WSSe (#44) by rev-vdW-DF2 → volume 19 Å³ per atom